Relaxed structures from a DFT study of these cases:
- an O vacancy with added N near the interface of amorphous HfO2 on monolayer MoS2
- an O vacancy near the interface of amorphous HfO2 on monolayer MoS2

They can include metastable forms and reference structures, such as a clean host or a free molecule. Learned potentials proposed many of the starting structures, and made any amorphous part.

A periodic cell (H8Hf46Mo16NO95S32, charge +3), relaxed in r2SCAN+rVV10:
198
Lattice="12.6898 0 0 0 10.9897 0 0 0 19.6023" pbc="T T T"
S 7.749 1.522 1.492
S 10.977 1.525 1.514
S 9.374 4.238 1.507
S 12.563 4.244 1.523
S 6.17 4.258 1.531
S 1.454 7.01 1.516
S 7.755 7.007 1.487
S 10.963 6.989 1.463
S 3.043 9.782 1.53
S 6.177 9.781 1.539
S 9.373 9.778 1.471
S 12.58 9.779 1.476
S 1.452 1.527 1.553
S 4.591 1.533 1.55
S 3.018 4.267 1.581
S 4.583 7.034 1.562
Mo 9.355 0.605 3.027
Mo 9.355 6.093 3.027
Mo 7.781 8.843 3.042
Mo 10.977 8.842 3
Mo 3.022 0.607 3.113
Mo 6.19 0.611 3.094
Mo 12.549 0.591 3.083
Mo 1.434 3.349 3.127
Mo 7.778 3.35 3.06
Mo 4.609 3.355 3.12
Mo 10.957 3.353 3.081
Mo 3.019 6.106 3.115
Mo 6.193 6.101 3.079
Mo 12.545 6.092 3.053
Mo 1.448 8.844 3.061
Mo 4.613 8.858 3.105
S 9.395 9.739 4.546
S 7.793 1.525 4.62
S 10.91 1.492 4.601
S 6.218 4.275 4.641
S 9.36 4.281 4.616
S 12.522 4.286 4.648
S 1.417 7.021 4.636
S 7.796 7.023 4.602
S 10.928 7.017 4.55
S 12.545 9.729 4.586
S 1.422 1.504 4.676
S 4.612 1.519 4.668
S 3.025 4.284 4.692
S 4.627 7.02 4.655
S 3.016 9.752 4.653
S 6.222 9.761 4.651
H 11.367 7.684 6.603
H 8.686 9.931 6.725
H 8.823 3.443 7.111
H 6.25 5.449 7.244
O 11.538 10.528 7.203
O 11.694 2.387 7.313
O 12.088 7.664 7.253
Hf 10.331 1.041 7.382
O 6.803 6.225 7.426
O 8.647 10.647 7.376
O 3.25 6.575 7.467
N 3.018 2.596 7.69
O 5.199 3.987 7.831
O 8.736 2.846 7.876
O 1.809 9.839 7.875
O 5.1 1.16 8.027
O 4.271 9.747 7.98
O 1.231 4.54 8.065
Hf 3.4 4.766 8.149
Hf 3.023 0.424 8.307
Hf 12.664 6.073 8.411
Hf 12.579 9.407 8.415
O 11.216 4.743 8.521
Hf 6.103 10.381 8.524
Hf 6.524 2.702 8.646
Hf 3.203 8.141 8.642
O 7.423 8.819 8.622
O 3.083 2.603 8.946
Hf 12.68 3.003 8.883
O 1.19 7.62 9.031
O 0.934 1.226 9.211
Hf 7.09 6.837 9.239
O 10.272 0.631 9.332
O 7.369 0.816 9.27
O 9.123 6.32 9.412
O 5.058 7.45 9.437
O 10.678 8.763 9.445
Hf 9.038 9.889 9.458
O 7.357 4.467 9.563
Hf 9.511 4.321 9.681
O 3.488 5.208 10.125
O 3.063 0.087 10.224
O 11.202 3.021 10.376
O 12.228 6.411 10.376
O 0.417 9.722 10.372
O 5.834 2.556 10.501
O 5.677 10.372 10.462
O 0.922 3.736 10.6
O 3.014 8.169 10.75
O 8.609 2.778 10.924
O 8.474 8.444 10.904
Hf 10.175 7.238 10.98
Hf 1.122 0.527 11.187
O 6.483 6.178 11.193
Hf 0.832 7.902 11.2
Hf 10.161 1.482 11.257
Hf 4.54 6.691 11.324
O 8.708 10.909 11.255
Hf 6.774 0.922 11.4
O 10.273 5.196 11.4
Hf 6.775 4.123 11.61
Hf 2.71 3.965 11.66
Hf 4.004 10.047 11.729
Hf 12.229 4.677 11.834
O 11.989 0.764 12.102
O 1.483 5.582 12.055
O 11.633 8.151 12.094
O 2.009 2.092 12.269
O 4.807 4.381 12.284
O 5.181 8.48 12.362
O 2.101 10.259 12.467
O 4.848 0.592 12.646
Hf 8.265 9.259 12.787
O 6.848 2.407 12.968
O 8.16 4.659 13.039
O 9.308 7.334 13.016
O 1.454 7.91 13.062
O 9.767 1.677 13.23
O 7.154 10.834 13.193
O 3.713 6.544 13.274
O 12.358 3.468 13.391
O 9.986 9.807 13.459
O 2.705 4.063 13.712
O 12.15 6.064 13.654
Hf 11.161 0.378 14.116
Hf 1.756 6.11 14.1
Hf 11.057 7.935 14.086
Hf 1.363 2.508 14.248
Hf 8.514 2.992 14.264
O 5.998 5.966 14.256
Hf 5.055 7.804 14.308
Hf 5.877 0.874 14.42
Hf 8.051 6.258 14.414
O 7.197 8.297 14.378
Hf 1.592 9.462 14.402
Hf 4.601 4.522 14.514
O 12.247 9.622 14.491
O 1.78 0.507 14.731
O 3.533 9.073 14.828
O 4.701 2.459 15.059
O 9.993 6.14 15.167
Hf 11.538 4.741 15.257
O 12.457 1.683 15.367
O 10.181 3.208 15.434
O 0.9 4.537 15.386
O 1.261 7.555 15.417
O 7.468 1.752 15.478
O 7.805 4.493 15.508
O 3.338 5.747 15.584
O 5.667 10.271 15.587
O 10.172 0.505 15.785
O 9.975 8.675 15.846
O 2.244 2.571 16.163
O 5.221 7.797 16.349
O 11.971 6.483 16.492
O 7.839 6.91 16.474
O 5.267 4.439 16.592
Hf 7.05 8.865 16.604
O 1.621 9.638 16.682
Hf 1.271 0.672 16.787
Hf 3.866 9.47 16.861
Hf 11.209 2.029 17.06
Hf 4.221 2.43 17.09
Hf 10.148 7.088 17.129
O 8.063 10.507 17.071
O 11.789 4.024 17.207
O 3.333 0.496 17.32
Hf 7.196 5.034 17.332
Hf 0.787 7.703 17.322
Hf 10.235 10.155 17.348
O 12.047 0.079 17.426
Hf 1.194 3.959 17.358
Hf 7.731 1.518 17.467
Hf 3.763 5.942 17.524
O 3.041 7.874 17.823
O 5.795 1.522 17.88
O 1.591 5.891 17.931
O 0.519 2.168 18.048
O 11.575 8.442 17.96
O 7.833 3.393 18.111
O 3.234 3.947 18.088
O 5.628 9.466 18.119
O 9.717 1.207 18.182
O 9.139 5.635 18.231
O 8.902 8.51 18.223
O 5.666 6.043 18.506
H 5.796 10.35 18.483
H 9.524 4.861 18.663
H 5.838 6.781 19.104
H 8.77 8.345 19.163

A periodic cell (H8Hf46Mo16NO95S32, charge +2, net moment 1 μB), relaxed in r2SCAN+rVV10:
198
Lattice="12.6898 0 0 0 10.9897 0 0 0 19.6023" pbc="T T T"
S 1.475 1.587 1.54
S 4.619 1.595 1.539
S 7.776 1.579 1.487
S 11.002 1.583 1.508
S 6.197 4.312 1.527
S 9.398 4.29 1.502
S 12.588 4.301 1.515
S 10.988 7.042 1.453
S 1.48 7.064 1.508
S 7.777 7.058 1.478
S 3.067 9.839 1.51
S 6.206 9.843 1.523
S 9.4 9.841 1.456
S 12.606 9.839 1.464
S 3.046 4.326 1.577
S 4.606 7.086 1.554
Mo 9.381 0.663 3.022
Mo 9.378 6.147 3.016
Mo 12.571 6.149 3.045
Mo 1.476 8.902 3.048
Mo 7.807 8.9 3.025
Mo 11.002 8.899 2.985
Mo 12.574 0.65 3.074
Mo 3.048 0.666 3.094
Mo 6.215 0.669 3.084
Mo 1.46 3.405 3.117
Mo 4.635 3.411 3.115
Mo 7.802 3.405 3.057
Mo 10.983 3.408 3.074
Mo 3.044 6.163 3.112
Mo 6.216 6.157 3.071
Mo 4.64 8.916 3.083
S 10.95 7.076 4.534
S 9.418 9.791 4.529
S 7.816 1.579 4.614
S 10.937 1.552 4.601
S 6.242 4.334 4.637
S 9.386 4.338 4.61
S 12.547 4.342 4.639
S 1.442 7.083 4.63
S 4.651 7.085 4.645
S 7.82 7.082 4.592
S 3.051 9.815 4.628
S 6.247 9.815 4.633
S 12.57 9.784 4.572
S 1.451 1.559 4.661
S 4.634 1.572 4.66
S 3.052 4.333 4.69
H 11.24 7.566 6.653
H 8.837 10.028 6.689
O 11.427 10.49 7.146
H 8.88 3.479 7.151
O 11.912 2.341 7.312
H 6.282 5.483 7.322
O 11.993 7.577 7.264
O 1.727 9.159 7.261
Hf 10.418 1.132 7.446
O 8.765 10.726 7.354
O 6.846 6.254 7.496
O 3.482 6.497 7.468
N 1.576 10.44 7.627
O 5.268 3.922 7.799
O 1.289 4.84 7.836
O 8.813 2.852 7.894
O 5.093 1.184 8.143
O 2.587 2.721 8.079
Hf 3.448 4.646 8.121
O 4.08 9.814 8.204
Hf 12.515 9.387 8.31
Hf 3.054 0.769 8.479
Hf 12.614 6.087 8.481
Hf 0.517 3.034 8.607
O 11.29 4.632 8.593
O 7.385 8.896 8.598
Hf 6.567 2.694 8.662
Hf 3.26 8.014 8.654
Hf 5.961 10.355 8.697
O 1.244 7.557 9.089
O 7.405 0.755 9.244
Hf 7.162 6.892 9.296
O 10.328 0.674 9.369
O 0.985 1.255 9.386
O 9.188 6.303 9.393
O 10.654 8.793 9.419
Hf 9.024 9.947 9.405
O 5.124 7.511 9.508
O 7.415 4.444 9.612
Hf 9.584 4.292 9.735
O 3.545 5.12 10.081
O 0.443 9.739 10.255
O 3.115 0.279 10.377
O 0.938 3.866 10.435
O 5.859 2.543 10.514
O 12.205 6.466 10.465
O 11.192 3.083 10.607
O 5.712 10.485 10.643
O 3.029 8.116 10.79
O 8.427 8.425 10.849
O 8.557 2.646 10.95
Hf 10.181 7.272 10.978
Hf 1.095 0.499 11.239
O 6.509 6.178 11.214
Hf 0.835 7.978 11.199
Hf 10.263 1.478 11.3
O 8.783 10.865 11.265
Hf 7.005 1.014 11.387
O 10.241 5.246 11.442
Hf 4.553 6.677 11.362
Hf 6.761 4.13 11.618
Hf 2.686 3.965 11.65
Hf 12.194 4.64 11.772
Hf 3.99 10.049 11.793
O 1.478 5.514 12.09
O 11.601 8.239 12.111
O 11.984 0.696 12.202
O 1.887 2.144 12.253
O 4.79 4.411 12.278
O 5.2 8.454 12.38
O 2.011 10.125 12.437
Hf 8.212 9.242 12.755
O 4.523 0.462 12.994
O 6.795 2.393 12.997
O 9.268 7.338 13
O 8.148 4.629 13.053
O 1.405 7.851 13.088
O 7.073 10.831 13.128
O 9.741 1.647 13.264
O 3.696 6.544 13.298
O 12.32 3.502 13.411
O 9.898 9.796 13.518
O 2.716 4.019 13.729
O 12.119 6.084 13.675
Hf 1.734 6.077 14.111
Hf 11.02 7.922 14.082
Hf 11.109 0.331 14.171
Hf 1.31 2.511 14.251
Hf 8.497 2.971 14.299
O 5.981 5.959 14.262
Hf 5.038 7.799 14.328
Hf 5.836 0.839 14.432
Hf 8.03 6.249 14.416
O 7.184 8.293 14.386
Hf 1.557 9.417 14.414
Hf 4.588 4.505 14.534
O 12.206 9.583 14.54
O 1.705 0.479 14.707
O 3.507 9.055 14.849
O 4.725 2.468 15.108
Hf 11.519 4.738 15.244
O 9.967 6.142 15.171
O 12.412 1.682 15.385
O 0.881 4.516 15.392
O 1.269 7.526 15.445
O 7.47 1.732 15.511
O 10.154 3.213 15.458
O 7.775 4.487 15.52
O 3.316 5.715 15.602
O 5.678 10.235 15.621
O 10.128 0.502 15.841
O 9.941 8.675 15.887
O 2.22 2.544 16.162
O 5.204 7.773 16.366
O 11.954 6.471 16.502
O 7.818 6.9 16.482
O 5.248 4.451 16.625
Hf 7.037 8.855 16.62
O 1.6 9.622 16.698
Hf 1.244 0.654 16.775
Hf 3.847 9.446 16.874
Hf 11.187 2.026 17.085
Hf 4.202 2.407 17.106
Hf 10.134 7.078 17.139
O 11.776 4.016 17.214
O 8.042 10.488 17.151
O 3.315 0.477 17.313
Hf 7.174 5.032 17.345
Hf 0.772 7.682 17.337
O 12.027 0.067 17.441
Hf 1.176 3.939 17.362
Hf 10.213 10.141 17.398
Hf 7.716 1.51 17.493
Hf 3.748 5.921 17.538
O 3.023 7.855 17.842
O 5.777 1.511 17.903
O 1.573 5.869 17.948
O 11.565 8.427 17.982
O 0.503 2.15 18.055
O 7.807 3.39 18.131
O 3.212 3.923 18.1
O 5.607 9.424 18.145
O 9.703 1.213 18.224
O 9.124 5.624 18.238
O 8.897 8.479 18.261
O 5.649 6.049 18.527
H 5.787 10.299 18.523
H 9.508 4.845 18.66
H 5.813 6.822 19.082
H 8.752 8.273 19.192

A periodic cell (H8Hf46Mo16NO95S32, net moment 1 μB), relaxed in r2SCAN+rVV10:
198
Lattice="12.6898 0 0 0 10.9897 0 0 0 19.6023" pbc="T T T"
S 7.771 1.527 1.507
S 11 1.532 1.537
S 9.397 4.24 1.516
S 12.59 4.247 1.537
S 6.189 4.263 1.546
S 1.479 7.015 1.524
S 7.774 7.01 1.492
S 10.988 6.989 1.468
S 3.064 9.794 1.539
S 6.197 9.796 1.544
S 9.398 9.788 1.481
S 12.605 9.79 1.482
S 1.476 1.538 1.571
S 4.611 1.545 1.568
S 3.044 4.273 1.598
S 4.604 7.043 1.572
Mo 9.372 0.615 3.045
Mo 9.376 6.094 3.028
Mo 7.794 8.848 3.038
Mo 11.008 8.842 2.999
Mo 3.043 0.615 3.126
Mo 6.209 0.618 3.103
Mo 12.574 0.593 3.095
Mo 1.462 3.358 3.143
Mo 4.629 3.363 3.138
Mo 7.798 3.358 3.068
Mo 10.977 3.364 3.092
Mo 3.043 6.112 3.124
Mo 6.211 6.108 3.085
Mo 12.569 6.097 3.058
Mo 1.468 8.852 3.064
Mo 4.635 8.868 3.108
S 9.415 9.732 4.534
S 7.809 1.532 4.63
S 10.936 1.508 4.623
S 6.243 4.287 4.649
S 9.379 4.29 4.621
S 1.441 7.03 4.64
S 7.818 7.03 4.601
S 10.95 7.017 4.551
S 12.567 9.732 4.585
S 6.246 9.765 4.648
S 1.445 1.509 4.685
S 4.636 1.524 4.683
S 3.052 4.295 4.71
S 12.546 4.298 4.654
S 4.649 7.033 4.659
S 3.036 9.755 4.655
H 11.34 7.968 6.614
H 8.937 10.036 6.658
H 8.872 3.435 7.124
O 12.09 7.862 7.214
O 11.784 10.722 7.185
O 9.024 10.706 7.347
Hf 10.558 1.19 7.45
O 11.9 2.577 7.398
H 6.204 5.417 7.375
O 6.658 6.27 7.504
N 2.567 2.577 7.648
O 3.438 6.56 7.596
O 5.27 3.903 7.792
O 8.802 2.835 7.888
O 4.252 9.805 7.858
O 1.882 9.889 7.904
O 1.25 4.869 8.023
Hf 3.442 4.626 8.111
O 5.135 1.1 8.207
Hf 12.496 6.159 8.333
Hf 3.079 0.592 8.352
O 10.975 4.95 8.365
O 7.487 8.91 8.518
Hf 12.674 9.543 8.46
Hf 6.541 2.613 8.632
Hf 0.687 2.922 8.622
Hf 3.165 8.214 8.578
Hf 5.957 10.219 8.796
O 1.135 7.682 8.979
O 7.449 0.669 9.226
O 2.931 2.743 9.162
Hf 7.095 6.959 9.244
O 0.882 0.992 9.251
O 10.399 0.685 9.375
O 9.047 6.388 9.412
O 10.674 8.806 9.436
Hf 9.061 9.998 9.391
O 5.159 7.917 9.523
O 7.385 4.418 9.57
Hf 9.513 4.364 9.633
O 3.58 5.232 10.11
O 3.119 0.114 10.288
O 12.181 6.402 10.337
O 5.895 2.506 10.504
O 11.123 3.175 10.47
O 0.865 3.71 10.52
O 0.4 9.685 10.464
O 2.95 8.148 10.703
O 5.76 10.507 10.732
O 8.544 2.645 10.943
Hf 10.132 7.304 10.932
O 8.401 8.494 10.86
O 6.392 6.179 11.1
Hf 1.144 0.485 11.21
Hf 4.474 6.804 11.246
Hf 0.814 7.839 11.155
Hf 10.282 1.55 11.254
O 8.846 10.909 11.28
Hf 7.062 1.026 11.39
O 10.203 5.286 11.386
Hf 2.687 3.953 11.546
Hf 6.738 4.13 11.572
Hf 12.152 4.641 11.709
Hf 4.012 10.117 11.833
O 1.441 5.558 11.973
O 11.603 8.127 12.094
O 12.024 0.779 12.171
O 1.968 2.103 12.248
O 4.806 4.242 12.304
O 5.142 8.493 12.405
O 2.079 10.223 12.499
Hf 8.228 9.269 12.755
O 4.561 0.553 12.99
O 6.838 2.4 13.001
O 8.132 4.658 13.014
O 9.245 7.36 12.991
O 1.443 7.889 13.033
O 9.775 1.688 13.242
O 3.696 6.507 13.159
O 7.113 10.854 13.159
O 12.325 3.52 13.362
O 9.943 9.799 13.475
O 2.664 4.067 13.647
O 12.149 6.096 13.67
Hf 1.719 6.088 14.029
Hf 11.133 0.352 14.115
Hf 11.02 7.918 14.057
Hf 1.318 2.52 14.196
O 5.979 5.927 14.212
Hf 8.505 2.999 14.261
Hf 4.995 7.73 14.297
Hf 5.868 0.867 14.433
Hf 4.574 4.474 14.434
Hf 8.021 6.261 14.387
O 7.144 8.292 14.359
Hf 1.568 9.437 14.386
O 12.218 9.584 14.499
O 1.71 0.495 14.71
O 3.517 9.052 14.832
O 4.72 2.481 15.082
O 9.971 6.153 15.135
Hf 11.531 4.754 15.221
O 12.419 1.706 15.343
O 10.167 3.232 15.436
O 0.893 4.541 15.361
O 1.272 7.531 15.396
O 7.491 1.772 15.51
O 7.799 4.506 15.498
O 3.364 5.795 15.494
O 5.668 10.281 15.642
O 10.149 0.506 15.789
O 9.918 8.685 15.853
O 2.229 2.571 16.119
O 5.209 7.779 16.336
O 11.949 6.492 16.47
O 7.819 6.912 16.455
O 5.252 4.469 16.573
Hf 7.034 8.866 16.585
O 1.606 9.638 16.668
Hf 1.254 0.675 16.75
Hf 3.864 9.477 16.844
Hf 11.194 2.044 17.041
Hf 4.207 2.442 17.076
Hf 10.128 7.095 17.113
O 8.042 10.505 17.113
O 11.786 4.036 17.185
O 3.318 0.501 17.292
Hf 1.185 3.959 17.324
Hf 7.17 5.042 17.316
Hf 0.781 7.704 17.285
O 12.033 0.087 17.403
Hf 10.217 10.159 17.352
Hf 7.715 1.526 17.487
Hf 3.765 5.957 17.459
O 3.032 7.879 17.795
O 5.772 1.549 17.881
O 1.589 5.896 17.875
O 11.563 8.452 17.93
O 0.512 2.172 18.018
O 3.218 3.966 18.047
O 7.81 3.408 18.109
O 5.618 9.396 18.131
O 9.711 1.228 18.177
O 9.121 5.643 18.214
O 8.901 8.5 18.233
O 5.639 6.046 18.493
H 5.81 10.232 18.58
H 9.492 4.887 18.686
H 5.788 6.764 19.122
H 8.769 8.334 19.174

A periodic cell (H8Hf46Mo16NO95S32, charge -1), relaxed in r2SCAN+rVV10:
198
Lattice="12.6898 0 0 0 10.9897 0 0 0 19.6023" pbc="T T T"
S 7.729 1.416 1.512
S 10.947 1.418 1.537
S 9.353 4.138 1.522
S 12.541 4.139 1.544
S 6.142 4.154 1.542
S 1.431 6.899 1.538
S 7.734 6.901 1.506
S 10.944 6.883 1.487
S 9.349 9.677 1.507
S 12.55 9.663 1.497
S 1.427 1.417 1.556
S 4.558 1.422 1.568
S 2.991 4.151 1.596
S 4.555 6.926 1.579
S 3.011 9.676 1.553
S 6.149 9.67 1.555
Mo 9.338 5.99 3.049
Mo 10.95 8.727 3.028
Mo 2.984 0.506 3.138
Mo 6.162 0.505 3.104
Mo 9.329 0.505 3.062
Mo 12.528 0.487 3.085
Mo 1.41 3.226 3.144
Mo 4.583 3.243 3.137
Mo 7.752 3.246 3.073
Mo 10.936 3.246 3.098
Mo 2.997 5.991 3.13
Mo 6.167 5.995 3.091
Mo 12.523 5.986 3.079
Mo 1.421 8.734 3.083
Mo 7.751 8.736 3.061
Mo 4.585 8.75 3.123
S 7.755 1.423 4.641
S 10.901 1.394 4.636
S 9.337 4.175 4.631
S 7.769 6.915 4.621
S 10.912 6.909 4.593
S 9.361 9.627 4.566
S 12.517 9.625 4.609
S 1.394 1.396 4.703
S 4.58 1.41 4.696
S 3.004 4.159 4.711
S 6.193 4.171 4.654
S 12.502 4.177 4.664
S 1.402 6.91 4.662
S 4.601 6.911 4.673
S 2.985 9.646 4.677
S 6.193 9.656 4.665
H 9.005 10.085 6.678
H 11.219 7.372 7.046
N 2.518 2.011 7.086
O 12.031 2.531 7.243
H 8.991 3.384 7.158
O 11.864 10.605 7.275
O 9.112 10.774 7.343
H 6.283 5.402 7.407
O 12.11 7.447 7.409
Hf 10.713 1.157 7.532
O 6.693 6.28 7.519
O 3.607 6.565 7.543
O 1.525 4.754 7.605
O 5.342 3.845 7.73
O 4.3 9.711 7.798
O 8.906 2.788 7.922
O 1.888 9.687 7.938
Hf 3.074 0.468 8.235
O 5.176 1.037 8.225
Hf 1.063 2.772 8.193
Hf 3.561 4.646 8.152
O 11.022 4.902 8.396
Hf 12.658 9.241 8.412
O 7.535 8.946 8.467
Hf 6.567 2.553 8.627
Hf 0.088 5.767 8.6
Hf 3.253 8.126 8.63
Hf 5.945 10.175 8.835
O 1.286 7.449 9.083
O 7.482 0.647 9.246
Hf 7.164 7.012 9.243
O 1.001 1.081 9.256
O 10.444 0.703 9.437
O 9.089 6.403 9.407
O 10.666 8.825 9.409
Hf 9.068 10.045 9.399
O 2.982 3.168 9.513
O 7.428 4.399 9.546
Hf 9.56 4.369 9.633
O 5.254 8.011 9.574
O 0.711 4.246 10.03
O 3.604 5.576 10.038
O 3.129 0.142 10.289
O 12.125 6.527 10.442
O 0.423 9.656 10.358
O 5.915 2.521 10.494
O 11.121 3.19 10.59
O 3.033 8.237 10.799
O 8.403 8.53 10.84
O 5.766 10.551 10.77
Hf 10.169 7.344 10.929
O 8.543 2.647 10.984
Hf 1.145 0.497 11.146
O 6.491 6.222 11.087
Hf 0.86 7.873 11.191
Hf 10.298 1.558 11.306
Hf 2.702 4.037 11.286
Hf 4.57 6.84 11.325
O 8.853 10.921 11.31
Hf 7.076 1.054 11.4
O 10.197 5.324 11.398
Hf 6.769 4.161 11.524
Hf 12.142 4.69 11.651
Hf 3.988 10.122 11.8
O 1.435 5.591 11.957
O 1.722 2.296 12.057
O 11.598 8.246 12.127
O 12.017 0.741 12.193
O 4.787 4.419 12.167
O 5.226 8.553 12.442
O 2.046 10.251 12.488
Hf 8.223 9.303 12.747
O 4.492 0.546 13.038
O 6.787 2.449 13.003
O 8.126 4.685 13.014
O 9.237 7.398 12.985
O 1.449 7.919 13.066
O 3.709 6.585 13.215
O 7.114 10.899 13.173
O 9.774 1.702 13.286
O 12.274 3.594 13.366
O 9.919 9.837 13.517
O 2.7 4.062 13.594
O 12.146 6.162 13.668
Hf 1.732 6.098 14.005
Hf 11.15 0.364 14.129
Hf 1.292 2.607 14.111
Hf 11.02 7.957 14.052
O 5.977 5.985 14.194
Hf 8.492 3.026 14.252
Hf 5.022 7.811 14.32
Hf 5.836 0.893 14.413
Hf 4.559 4.517 14.368
Hf 8.019 6.292 14.378
O 7.173 8.337 14.395
Hf 1.572 9.48 14.381
O 12.218 9.601 14.559
O 1.682 0.56 14.658
O 3.518 9.106 14.843
O 4.739 2.546 15.059
O 9.96 6.189 15.135
Hf 11.523 4.791 15.181
O 12.413 1.77 15.333
O 0.89 4.572 15.318
O 10.144 3.28 15.447
O 1.327 7.552 15.401
O 7.483 1.801 15.503
O 7.791 4.539 15.495
O 3.347 5.761 15.501
O 5.68 10.293 15.635
O 10.149 0.547 15.804
O 9.881 8.731 15.879
O 2.238 2.621 16.081
O 11.95 6.555 16.435
O 5.212 7.806 16.363
O 7.814 6.939 16.467
O 5.259 4.509 16.581
Hf 7.056 8.906 16.585
Hf 1.258 0.74 16.704
O 1.611 9.697 16.656
Hf 3.864 9.525 16.844
Hf 11.194 2.097 17.025
Hf 4.211 2.506 17.042
Hf 10.129 7.13 17.105
O 11.797 4.092 17.16
O 8.043 10.547 17.158
O 3.324 0.554 17.258
Hf 1.197 4.003 17.28
Hf 7.164 5.077 17.308
Hf 0.789 7.746 17.259
O 12.043 0.141 17.401
Hf 3.771 5.996 17.441
Hf 10.227 10.202 17.353
Hf 7.717 1.573 17.468
O 3.033 7.926 17.802
O 5.769 1.593 17.864
O 1.588 5.937 17.861
O 11.56 8.491 17.933
O 0.527 2.228 17.998
O 3.219 4.008 18.044
O 7.8 3.449 18.129
O 5.62 9.466 18.133
O 9.715 1.291 18.182
O 9.135 5.672 18.221
O 8.897 8.521 18.246
O 5.643 6.091 18.508
H 5.813 10.338 18.511
H 9.509 4.884 18.631
H 5.803 6.884 19.033
H 8.764 8.346 19.184
